Computed values

Ti5Si3 (space group P63/mcm, hexagonal) by PBEsol + defect scattering theory (remark: not checked against measurements; only the initial slope, as a whole at.% may add far less) → residual resistivity per at.% excess Ti in the dilute limit, with Ti_Si antisite defects 86.5 μΩ-cm, ρ0 per at.% of excess Si, dilute limit, excess accommodated by Si interstitials 72.0 μΩ-cm
TiSi2 (space group Fddd, orthorhombic), lattice parameters ordered a < b < c by r2SCAN + defect scattering theory (remark: not checked against measurements) → residual resistivity per at.% excess Ti in the dilute limit, with Ti_Si antisite defects 26.7 μΩ-cm, residual resistivity per at.% excess Si in the dilute limit, with Si_Ti antisite defects 22.5 μΩ-cm